- MgSb2P2O10 [P1, triclinic], point defect C_P (site 1 of 2), substituted fraction x = 1/6: optB88-vdW net spin magnetisation per cell 0.998 Bohr magnetons, maximum local spin moment 0.263 Bohr magnetons
- Cs2TaBr2I4 [C2/m, monoclinic], point defect Ba_Cs, substituted fraction x = 1/8: DFT-r2SCAN (remark: doubtful: the result may have an error that comes from the set-up or the analysis) average bond length at the dopant site (12 nearest neighbors) 3.899 angstrom
- Rb2Sn2O3 [R-3m, rhombohedral], neutral point defect v_Sn, 28-atom supercell, referenced to the pure elements: DFT-r2SCAN formation enthalpy 4.63 eV
- SrAg3Ga(100) slab [I4mm, tetragonal], d_slab = 7.0 Å: r2SCAN+SOC density of states N(E) averaged over approximately E_F ± 0.2 eV 0.513 states/eV per atom
- Hf2Zr2NbN5 [I4mm, tetragonal]: DFT-PBEsol density of states N(E) averaged over approximately E_F ± 0.4 eV 0.308 states/eV per atom
- PtNiCu2 [I4/mmm, tetragonal]: PBEsol+DMFT largest long-lived d-shell local moment in the paramagnetic state 0.393 Bohr magnetons, maximum short-time (τ = 0) d-shell moment 1.018 Bohr magnetons
- Co3B2O6 [Pnnm], Fe substituting for Co (site 1 of 2), 1 in 12: SOGGA11 (remark: not the ground state) net spin magnetisation per cell 37 Bohr magnetons, maximum local spin moment 3.733 Bohr magnetons
- Cd5HgS3Te3 [Cm, monoclinic]: DFT-r2SCAN CBM effective mass 0.09 m₀
- Mg3Zn3Se4O2 [R32]: MACE-MPA-0+D3(BJ) (machine-learned potential) E_form -1.00 eV atom⁻¹
- Ni7Cu2 [P-62m, hexagonal]: DFT-r2SCAN transverse elastic wave velocity in the polycrystal 2.703 km/s, Debye temperature from elastic wave velocities 408.9 K
- Ca2SnS4 [Pbam]: sX-LDA computed smallest valence-to-conduction band gap at the same k-point 1.431 eV
- BaSi2(010) slab [C2/m, monoclinic], d_slab = 6.3 Å: DFT-r2SCAN surface energy 0.58 J/m2
- HfNi2Si2 [I4/mmm, tetragonal], point defect Li_Ni, substituted fraction x = 1/10: DFT-r2SCAN density of states N(E) averaged over approximately E_F ± 0.4 eV 0.462 states/eV per atom
- In3P2As [P63mc, hexagonal], neutral point defect P_As, 36-atom supercell, referenced to the pure elements: DFT-r2SCAN formation enthalpy 0.00 eV
- InAlS2 [C2]: PET-OMat-S (machine-learned potential) (remark: doubtful: it relaxed to a cell whose proportions differ from the given one's by over 8%; without LO-TO splitting) highest Γ-point phonon frequency 493 1/cm
- Cs2GeBr6 [Fm-3m], (110) surface, 11.3 Å film: HSE03 computed bandgap 2.03 eV
- Ba3NbFe2O9 [P-3m1], La substituting for Ba (site 2 of 2), 16.7% La: r2SCAN-L (remark: doubtful: the cells may differ in a second way, such as a distortion that only some of them made, so their differences needn't come from the stated change) density of states N(E) averaged over approximately E_F ± 0.4 eV 0.204 states/eV per atom, spin polarisation near the Fermi level -94.84 %, net spin magnetisation per cell 13 Bohr magnetons, maximum local spin moment 3.692 Bohr magnetons
- CeO [Fm-3m]: DFT-r2SCAN volume 15.3 Å^3/atom
- TiCoNiGa [F-43m], W substituting for Ti, 1 in 8: DFT-PBEsol ΔE_sub 1.86 eV
- NbRu2RhAl2 [P4mm, tetragonal], point defect Au_Ru (8-fold site), substituted fraction x = 1/8: DFT-r2SCAN (remark: doubtful) ΔE_sub 0.73 eV
- ordered Cd0.5Zn0.5Se0.75Te0.25 [C2, monoclinic], point defect As_Te, substituted fraction x = 1/4: DFT-r2SCAN ΔE_sub 1.64 eV
- SiTe [Cmc21], sheet, 3 layers: rev-vdW-DF2 E_vac − E_VBM 4.48 eV
- ordered Hf0.6Zr0.4S0.8Se1.2 [Cm, monoclinic], nanosheet, 1-layer: rVV10 E_form -1.36 eV atom⁻¹
- ordered Mg0.6Hg0.4Se(100) slab [I-4m2, tetragonal], d_slab = 6.4 Å: DFT-HSE06 computed smallest valence-to-conduction band gap at the same k-point 1.866 eV